First-principles data

* MoNbAs₂ (P2₁/m): TPSS density of states within about 0.4 eV of the Fermi energy 0.558 states/eV per atom
* Au₄Pt (R-3m): GGA-PBEsol density of states within about 0.4 eV of the Fermi energy 0.368 states/eV per atom
* Mg₃Sb₂As₂P₂ (P-42m), 2 + 2 superlattice: r2SCAN+SOC density of states within about 0.4 eV of the Fermi energy 0.236 states/eV per atom
* VMoSSeTe2 (P3m1), 2 + 2 superlattice: PBE+D3(BJ) density of states within about 0.4 eV of the Fermi energy 0.346 states/eV per atom, DOS spin polarization near EF -23.52 %, maximum spin magnetic moment on a single atom 0.697 μ_B
* TiZrSiGe (Pm): DFT-LDA density of states within about 0.4 eV of the Fermi energy 0.372 states/eV per atom
* CrMoNi6 (Pmm2), 1 + 1 superlattice: r2SCAN meta-GGA density of states within about 0.4 eV of the Fermi energy 1.000 states/eV per atom, DOS spin polarization near EF 20.45 %, maximum spin magnetic moment on a single atom 2.793 μ_B
* V₂ZrHfSi₂Ge₂ (Pmm2), 1 + 1 superlattice: GGA-PBEsol density of states within about 0.4 eV of the Fermi energy 0.790 states/eV per atom
* ZrHf₃Si₂N₂ (Pm): GGA-PBEsol density of states within about 0.4 eV of the Fermi energy 0.381 states/eV per atom
* PdPtGe₂ (Pmc2₁): GGA-PBE density of states within about 0.4 eV of the Fermi energy 0.291 states/eV per atom
* tantalum (Ta) (Im-3m): GGA-PBE density of states within about 0.4 eV of the Fermi energy 1.321 states/eV per atom
* IrNiCu2 (P3m1): DFT-LDA density of states within about 0.4 eV of the Fermi energy 1.101 states/eV per atom, maximum spin magnetic moment on a single atom 0.000 μ_B
* AlNiCuTi (P4mm): WC density of states within about 0.4 eV of the Fermi energy 0.809 states/eV per atom, DOS spin polarization near EF 2.49 %, maximum spin magnetic moment on a single atom 0.107 μ_B
* Ag2CuIn (Pmm2): DFT-LDA density of states within about 0.4 eV of the Fermi energy 0.296 states/eV per atom
* WMoB₈ (Pmmm), 1 + 1 superlattice: GGA-PBEsol density of states within about 0.4 eV of the Fermi energy 0.101 states/eV per atom
* GaPd₂LaSb (P4/nmm), 1 + 1 superlattice: r2SCAN meta-GGA density of states within about 0.4 eV of the Fermi energy 0.463 states/eV per atom
* PdPtGeSi (Pc), 2 + 2 superlattice: r2SCAN meta-GGA density of states within about 0.4 eV of the Fermi energy 0.269 states/eV per atom